DFT results

hexagonal Be₆Rh₄La in P6̄m2 was studied in r2SCAN, where its E_f equals -0.31 eV/atom. trigonal Ac₂C₂I in P3₁21 was studied in PBEsol, where its E_f equals -0.56 eV/atom. rhombohedral NbSbHTe in R3m was studied in PBE, where its E_f equals -0.24 eV/atom. Within r2SCAN, cubic Ba₃WO₆ (tribarium tungstate) in Fm3̄m is found to have an E_f of -2.83 eV/atom. Within PBEsol, tetragonal Ag₂RuSc₂ in I4/mmm is found to have an E_f of -0.44 eV/atom. orthorhombic HfCs₂S₃ in Cmcm was studied in r²SCAN+rVV10, where its E_f equals -1.78 eV/atom. MgCdSi2As4 in P2221 was studied in r²SCAN+rVV10, where its E_f equals -0.30 eV/atom. hexagonal AuSrSb in P6̄m2 was studied in PBE, where its E_f equals -0.86 eV/atom. Within r²SCAN+U, rhombohedral cadmium uranate is found to have an E_f of -2.60 eV/atom. Within r²SCAN+rVV10, Cs2TeSe3 in Cm is found to have an E_f of -0.83 eV/atom. Within r2SCAN, Si2O3Te in Ima2 is found to have an E_f of -2.19 eV/atom. Within r2SCAN, monoclinic SnCdLa₂O₆ in P2₁/c is found to have an E_f of -2.71 eV/atom.